Compound & Space group & Method & Result \\
\hline
Zr$_{5}$TiRh$_{6}$ & C2/m, No. 12 & r²SCAN & zirconium 4d density of states at the Fermi energy per eV per zirconium atom 0.44; titanium 3d density of states at the Fermi energy per eV per titanium atom 0.47; rhodium 4d density of states at the Fermi energy per eV per rhodium atom 0.19 \\
Cd$_{2}$Sn$_{2}$Sb$_{3}$As & C2, No. 5 & r2SCAN+rVV10 & cadmium 4d density of states at the Fermi energy per eV per cadmium atom 0.00; tin 5s density of states at the Fermi energy per eV per tin atom 0.00; tin 5p density of states at the Fermi energy per eV per tin atom 0.00; antimony 5s density of states at the Fermi energy per eV per antimony atom 0.00; antimony 5p density of states at the Fermi energy per eV per antimony atom 0.004; arsenic 4s density of states at the Fermi energy per eV per arsenic atom 0.00 \\
ScZrCu & C2/m, No. 12 & r²SCAN & scandium 3d density of states at the Fermi energy per eV per scandium atom 0.90; zirconium 4d density of states at the Fermi energy per eV per zirconium atom 0.84; copper 3d density of states at the Fermi energy per eV per copper atom 0.11 \\
Ba$_{2}$AgIn$_{3}$Sn$_{4}$ & P$\bar{4}$m2, No. 115 & r²SCAN & barium 5d density of states at the Fermi energy per eV per barium atom 0.22; silver 4d density of states at the Fermi energy per eV per silver atom 0.037; indium 5s density of states at the Fermi energy per eV per indium atom 0.097; indium 5p density of states at the Fermi energy per eV per indium atom 0.19; tin 5s density of states at the Fermi energy per eV per tin atom 0.065; tin 5p density of states at the Fermi energy per eV per tin atom 0.34 \\
Y$_{6}$Te$_{3}$SeS$_{2}$ & C2/m, No. 12 & r2SCAN+rVV10 & yttrium 4d density of states at the Fermi energy per eV per yttrium atom 0.52; tellurium 5s density of states at the Fermi energy per eV per tellurium atom 0.005; tellurium 5p density of states at the Fermi energy per eV per tellurium atom 0.054; selenium 4p density of states at the Fermi energy per eV per selenium atom 0.035; sulfur 3p density of states at the Fermi energy per eV per sulfur atom 0.023 \\
VFeNiGa & F$\bar{4}$3m, No. 216 & r²SCAN & vanadium 3d density of states at the Fermi energy per eV per vanadium atom 1.08; iron 3d density of states at the Fermi energy per eV per iron atom 0.35; nickel 3d density of states at the Fermi energy per eV per nickel atom 0.82; gallium 4s density of states at the Fermi energy per eV per gallium atom 0.011; gallium 4p density of states at the Fermi energy per eV per gallium atom 0.17 \\
Th$_{4}$Sb$_{2}$AsP & P2/m, No. 10 & r2SCAN+rVV10 & phosphorus 3p density of states at the Fermi energy per eV per phosphorus atom 0.039 \\
Cu$_{6}$Zn$_{2}$Si & C2/m, No. 12 & r²SCAN & copper 3d density of states at the Fermi energy per eV per copper atom 0.081; zinc 3d density of states at the Fermi energy per eV per zinc atom 0.008; silicon 3p density of states at the Fermi energy per eV per silicon atom 0.46 \\